Calculated properties

Q: What does PBEsol give for substitutional sulfur on the chlorine site in VH4O2Cl2 [No. 12] (1 out of 10) (remark: not the ground state)?
A: The energy of substitution is 0.5 eV.